Calculated properties

Compound	Symmetry	Theory	abs(C_Q) for As [MHz]	max. NQR freq. (As) [MHz]
BaPd8As4	I4/m	r2SCAN meta-GGA	44.0	23.0